DFT-r2SCAN predicts that Si_Al in TiRhCuAl intermetallic (space group F4̄3m) (substitution level 1/8) has a density of states within about 0.4 eV of the Fermi level of 0.626 states/eV per atom.
DFT-r2SCAN predicts that Pd_Ag in Zr₃Ag intermetallic (space group Pm3̄n) (25% Pd substitution) has a density of states within about 0.4 eV of the Fermi level of 1.092 states/eV per atom.
DFT-PBEsol predicts that an ultrathin sheet of ZrCl (zirconium chloride) has a density of states within about 0.4 eV of the Fermi level of 0.466 states/eV per atom.
DFT-HSE06 predicts that Co₄Ni₃ intermetallic (space group P6₃/m) has a density of states within about 0.4 eV of the Fermi level of 0.242 states/eV per atom, a spin polarisation near the Fermi level of -14.35 % and a largest spin moment on one atom of 2.163 μB.